DFT results

LiMgScF6 (P42nm, no. 102) by r2SCAN -> in-plane (ab) hole effective mass 3.5 m_0, hole effective mass along the c axis 4.2 m_0
Fr2Be3S4 (Ibam, no. 72) by r2SCAN -> b-axis hole mass m_h,b 2.1 m_0, a-axis hole mass m_h,a 2.4 m_0, hole effective mass along the c axis 3.8 m_0
CsRb2AsS4 (I-42m, no. 121) by r2SCAN+rVV10 -> in-plane (ab) hole effective mass 2.2 m_0, hole effective mass along the c axis 36 m_0
CuAl2Cr3Se8 (R3m, no. 160) by r2SCAN -> in-plane (ab) hole effective mass 1.0 m_0, hole effective mass along the c axis 2.1 m_0